Simulation summary

rigid-ion Morse (force field) gives tetragonal ordered Zr₀.₂₅Ti₀.₇₅O₂ (space group P4̄m2) (+1.5% strain applied along the [001] axis) a strain energy per atom of 1.415 meV/atom and a uniaxial stress σ (positive in tension) of 2.453 GPa.

SevenNet-l3i5 (machine-learned potential) predicts that orthorhombic ordered W₀.₅Mo₀.₅N (space group Pmc2₁) ((100)-plane biaxial strain: +1.5%) has a strain energy per atom of 9.115 meV/atom and a direction-averaged in-plane stress σ_ip (positive for tension) of 9.447 GPa.

CHGNet 0.3.0 (machine-learned potential) predicts that Fe2PtNi (space group Pmm2) (-0.5% biaxial strain in the (010) plane) has a strain energy per atom of 0.234 meV/atom and a direction-averaged in-plane stress σ_ip (positive for tension) of -0.568 GPa.

GGA-PBEsol gives ZrO2 (space group P42/nmc) (-0.75% uniaxial strain along [110]) a strain energy per atom of 0.864 meV/atom and a uniaxial stress σ (positive in tension) of -3.208 GPa.

GGA-PBE gives hexagonal ordered Na₀.₇₅Li₀.₂₅S (space group P6̄m2) (ε = -3% along [0001], all other strain components zero) a strain energy per atom of 3.645 meV/atom and a uniaxial stress σ (positive in tension) of -1.641 GPa.

EAM (force field) predicts that Mg4Ag3Au (space group Im-3m) (-0.75% biaxial strain in the (001) plane) has a strain energy per atom of -0.145 meV/atom and a direction-averaged in-plane stress σ_ip (positive for tension) of 0.167 GPa.

PET-OMat-S+D3(BJ) (machine-learned potential) predicts that WSSe (space group P-3m1) (+4.5% shear strain between [1-100] and [11-20]) has a strain energy per atom of 9.818 meV/atom and a tangential stress of 3.748 GPa.

LDA predicts that stannite Cu₂HgGeS₄ ((001)-plane biaxial strain: +2.25%) has a strain energy per atom of 5.097 meV/atom and a direction-averaged in-plane stress σ_ip (positive for tension) of 1.859 GPa.

SevenNet-0 (machine-learned potential) gives orthorhombic FeNiB₂ (space group Amm2) (+2.25% shear, axes [001] and [010]) a strain energy per atom of 0.994 meV/atom and a tangential stress of 1.777 GPa.

PET-MAD-S 1.6 (machine-learned potential) gives rhombohedral LuYAl₂O₆ (space group R32) ((101̄0)-plane biaxial strain: +1.5%) (remark: doubtful: the cells may differ in a second way, such as a distortion that only some of them made, so their differences needn't come from the stated change) a strain energy per atom of 1.851 meV/atom and a direction-averaged in-plane stress σ_ip (positive for tension) of 4.045 GPa.

PET-OMat-S (machine-learned potential) gives trigonal AuCuIn₂Sn₄ (space group P3̄m1) (-2.4% (101̄0) biaxial strain, out-of-plane dimension fixed) a strain energy per atom of 7.030 meV/atom and a direction-averaged in-plane stress σ_ip (positive for tension) of -1.847 GPa.

GGA-PBE gives zinc-blende GaSb ((110)-plane biaxial strain: +1.5%) a strain energy per atom of 3.741 meV/atom and a direction-averaged in-plane stress σ_ip (positive for tension) of 1.410 GPa.

GGA-PBEsol gives orthorhombic ordered K₀.₅Na₀.₅BiHf₂O₆ (space group Pmm2) (+1% (100) biaxial strain, out-of-plane dimension fixed) (remark: doubtful) a strain energy per atom of 2.578 meV/atom.

GFN1-xTB (tight binding) gives rhombohedral Co₃NiSi₈ (space group R3̄m) ((0001)-plane biaxial strain: +2%) a strain energy per atom of 7.583 meV/atom and a direction-averaged in-plane stress σ_ip (positive for tension) of 4.228 GPa.

PET-OMat-S (machine-learned potential) predicts that tetragonal NiAg₂Cu₄ (space group I4mm) (-4.5% (001) biaxial strain, out-of-plane dimension fixed) has a strain energy per atom of 50.28 meV/atom and a direction-averaged in-plane stress σ_ip (positive for tension) of -15.23 GPa.

GGA-PBE predicts that tetragonal KNbO₃ (space group P4mm) ((001)-plane biaxial strain: -2.4%) has a strain energy per atom of 3.454 meV/atom and a direction-averaged in-plane stress σ_ip (positive for tension) of 0.835 GPa.